{"compound": "gaseous SnCl2(NH3)", "system": "name: amminedichlorotin", "method": "ωB97M-V//ωB97X-D3(BJ)", "Sn 5p character of the added electron's orbital in the dissociated anion [%]": 88, "Cl 3p character of the added electron's orbital in the dissociated anion [%]": 9, "excess-electron orbital RMS radius, dissociated anion [Å]": 2.1}
{"compound": "gaseous SnCl2(NMe3)", "system": "name: dichloro(trimethylamine)tin", "method": "ωB97M-V//ωB97X-D3(BJ)", "Sn 5p character of the added electron's orbital in the dissociated anion [%]": 88, "Cl 3p character of the added electron's orbital in the dissociated anion [%]": 10, "excess-electron orbital RMS radius, dissociated anion [Å]": 2.1}